[r²SCAN] Li2Ba2US5 (C2/m, no. 12): electron effective mass m* = 9.60 m_e
[r²SCAN] TlPtF6 (R-3): electron effective mass m* = 11.00 m_e
[r²SCAN+rVV10] MgTe (P63/m): electron effective mass m* = 0.28 m_e
[r²SCAN+rVV10] C11H9F2N3O (P-1): electron effective mass m* = 47.00 m_e
[r²SCAN+U] TbCrO3 (Pnma, no. 62): electron effective mass m* = 1.30 m_e
[r²SCAN+U] Ba5SrLa2Fe4O15 (Cc, no. 9): electron effective mass m* = 17.00 m_e
[r²SCAN+rVV10] β-K2Te2: electron effective mass m* = 0.47 m_e
[r²SCAN] Ag4B9Se9 (P-1): electron effective mass m* = 0.48 m_e
[r²SCAN+U] Fe2V4O13 (P2_1/c, no. 14): electron effective mass m* = 9.20 m_e
[r²SCAN+U] BiCrO3 (R-3c, no. 167): electron effective mass m* = 0.45 m_e
[r²SCAN+rVV10] NaMgInCl6 (P-31c, no. 163): electron effective mass m* = 0.86 m_e
[r²SCAN+rVV10] TlUCl6 (C2/m, no. 12): electron effective mass m* = 7.10 m_e
[r²SCAN+U+rVV10] Rb2WBr6 (C2/m): electron effective mass m* = 4.40 m_e
[r²SCAN] huntite-type HoAl3(BO3)4: electron effective mass m* = 2.90 m_e
[r²SCAN+rVV10] tolbachite (CuCl2): electron effective mass m* = 6.40 m_e
[r²SCAN+rVV10] C18H14O4S3 (P2_1, no. 4): electron effective mass m* = 13.00 m_e
[r²SCAN+rVV10] Rb4PoO (Cmcm, no. 63): electron effective mass m* = 0.28 m_e
[r²SCAN] Ge7Si9 (P1): electron effective mass m* = 0.33 m_e
[r²SCAN+rVV10] C16H14MnN3O4 (P-1): electron effective mass m* = 12.00 m_e
[r²SCAN+rVV10] Cs4Sr3Br10 (I4/mmm, no. 139): electron effective mass m* = 0.39 m_e
[r²SCAN] CuTa2(P2O7)3 (P2_1/c, no. 14): electron effective mass m* = 16.00 m_e
[r²SCAN] AlAm2TaO6 (I4/m): electron effective mass m* = 0.96 m_e
[r²SCAN] Cu3B7O13I boracite: electron effective mass m* = 42.00 m_e
[r²SCAN] CaAgF3 (Cmmm): electron effective mass m* = 0.67 m_e
[r²SCAN+U+rVV10] ScVCl6 (C2/c, no. 15): electron effective mass m* = 8.10 m_e
[r²SCAN] Sr2ScSbO6 (P21/c): electron effective mass m* = 0.66 m_e
[r²SCAN] LiGaW2O8 (P2/c): electron effective mass m* = 4.30 m_e
[r²SCAN+rVV10] CsAuTe (Pmma): electron effective mass m* = 0.36 m_e
[r²SCAN+rVV10] Cs2BaCeSe4 (P2/m): electron effective mass m* = 21.00 m_e
[r²SCAN] Rb2Pd3US6 (Fmmm): electron effective mass m* = 1.50 m_e
[r²SCAN+rVV10] TlSbP2S6 (P2_1, no. 4): electron effective mass m* = 1.30 m_e
[r²SCAN] Ga2SiF6 (Fm-3m): electron effective mass m* = 0.62 m_e